formula & space group & functional & cell volume per atom [Å3/atom] \\
\hline
Ta4Rh & I4/m & r2SCAN+D3(BJ)-ATM & 17.0 \\